Calculated properties

AuAsS (space group Pca21) by r2SCAN+rVV10 => G-modulus 21 GPa, elastic modulus 55 GPa
Sc3Rh2Ga9 (space group Immm) by DFT (r2SCAN) => G-modulus 65 GPa, elastic modulus 164 GPa
ZnSnSbP (space group Cc) by DFT (r2SCAN) => G-modulus 34 GPa, elastic modulus 86 GPa
Zr4N (space group P-3m1) by DFT (r2SCAN) => G-modulus 41 GPa, elastic modulus 110 GPa
Ag6ZnSn (space group Amm2) by DFT (r2SCAN) => G-modulus 21 GPa, elastic modulus 59 GPa
Sr2V3O8 (space group C2/m) by r2SCAN+U => G-modulus 45 GPa, elastic modulus 120 GPa
Hf3GaC2 (space group P63/mmc) by DFT (r2SCAN) => G-modulus 130 GPa, elastic modulus 311 GPa
Nb2Co3Si Laves phase by DFT (r2SCAN) => G-modulus 121 GPa, elastic modulus 305 GPa